DFT results

We ran r2SCAN on Sr2AgAl3 (Cm, #8) and found that its formation energy is -0.28 eV/atom.